Y5CS5 (100) (C2/m, #12), 11.5 Å thick layer; PBEsol; density of states within about 0.2 eV of the Fermi energy: 0.201 states/eV per atom